DFT results

Calculations on a (100)-oriented GeSiO4 surface (C2/m) (13.1 Å thick film) with GGA-PBEsol yield a surface energy per unit area of 1.89 J/m2.
With PET-OMat-S (machine-learned potential), we obtain for a (11-20)-oriented Cd2SSe surface (R-3m) (3.9 Å thick film) a surface energy per unit area of 0.30 J/m2.
Calculations on a (110)-oriented W4Nb surface (I4/mmm) (6.7 Å thick film) with MACE-MPA-0 (machine-learned potential) yield a surface energy per unit area of 3.05 J/m2.
Calculations on a (11-20)-oriented AlBNP surface (P3m1) (11.1 Å thick film) with r²SCAN yield a surface energy per unit area of 1.38 J/m2.
Calculations on the (10-10) surface of ZrS (P63/mmc) (11.6 Å film) with WC (remark: doubtful: it includes the strain energy of another functional's geometry) yield a surface energy per unit area of 1.33 J/m2.
Calculations on a (11-20)-oriented w-BN surface (12.7 Å thick film) with PET-OMAD-S (machine-learned potential) yield a surface energy per unit area of 2.48 J/m2.
With DFT-LDA, we obtain for a (001)-oriented NiLaSi2 surface (Cmcm) (8.2 Å thick film) (remark: doubtful: it includes the strain energy of another functional's geometry) a surface energy per unit area of 1.62 J/m2.
With GGA-PBE, we obtain for a (10-10)-oriented WZ GaAs surface (13.9 Å thick film) (remark: doubtful: it includes the strain energy of another functional's geometry) a surface energy per unit area of 0.50 J/m2. Experiment gives GaAs (F-43m) a surface energy of 0.73 J/m² (single crystal, (110) face, indentation bend fracture).